crystal & space group & case & method & result \\
\hline
SrSi2 & P4132 & +2.25% biaxial strain in the (001) plane & PBEsol & E_strained − E_unstrained 5.338 meV/atom; average in-plane stress (tensile positive) 1.754 GPa \\
YScIn2N4 & P4/mmm, no. 123 & - & PET-OMAD-S (machine-learned potential) & isotropic shear modulus μ (Hill approximation) 108.9 GPa; aggregate Young's modulus Y (VRH) 268.6 GPa; elastic stiffness constant C11 333.1 GPa; elastic stiffness constant C12 72.64 GPa; elastic stiffness constant C13 100.9 GPa; elastic stiffness constant C33 297.5 GPa \\
Sr2HfSnO6 & Fm-3m & - & r2SCAN & cell volume per atom 13.7 Å³ per atom \\
Mg2SnSe6S & - & sheet & PW91 & calculated direct gap E_g,dir 1.504 eV \\